Simulation summary

Calculations on NaPbIrH6 (F-43m) with HSE06 yield an average volume per atom of 11.4 Å3/atom. With vdW-DF2, we obtain for In$_{3}$GaAl$_{4}$As$_{8}$ (Pm) an average volume per atom of 27.7 Å3/atom. With rev-vdW-DF2, we obtain for PtNb$_{2}$S$_{6}$ (C2/m) an average volume per atom of 19.2 Å3/atom. With PBEsol, we obtain for Ba$_{2}$AuP (R-3m) an average volume per atom of 34.8 Å3/atom. With PBEsol, we obtain for ZnInNO (Pmc2$_{1}$) an average volume per atom of 13.6 Å3/atom. With PET-OMat-S+D3(BJ) (machine-learned potential), we obtain for Ag2ZnSiS4 (Pmn21) an average volume per atom of 20.4 Å3/atom. Calculations on Cd$_{3}$HgMg$_{2}$O$_{6}$ (P1) with r2SCAN yield an average volume per atom of 14.9 Å3/atom. With r2SCAN, we obtain for La$_{3}$Bi$_{2}$Te (P-3m1) an average volume per atom of 36.1 Å3/atom. Calculations on Hf$_{2}$Zr$_{2}$PtAu$_{3}$ (I4mm) with PBEsol yield an average volume per atom of 18.8 Å3/atom. Calculations on V6Pd3Ni2Ag (C2/m) with r2SCAN yield an average volume per atom of 13.3 Å3/atom. Calculations on Hf$_{2}$CN$_{4}$ (P-3m1) with optB88-vdW yield an average volume per atom of 12.3 Å3/atom. Calculations on ZrTiNb$_{2}$N$_{4}$ (P3m1) with PBEsol yield an average volume per atom of 10.5 Å3/atom.